Computed values

r2SCAN+rVV10 gives a Zn atom (bonded to 2 C, and to O and Hf of the surface) of intact adsorbed ZnMe2 on hydroxylated (-111) face of monoclinic-phase HfO<sub>2</sub> bearing 2.3 terminal and 2.3 bridging OH groups per square nanometer (0.76 nm⁻² coverage) a distance from Zn to its nearest bonded C neighbour of 1.95 Å, a Zn-C bond length (max) of 2.04 Å, a bond length between adsorbate Zn and surface O of 2.12 Å, a bond length between adsorbate Zn and surface Hf of 2.86 Å and a height h above the top non-H atom of the adsorbate-free slab of 0.5 Å.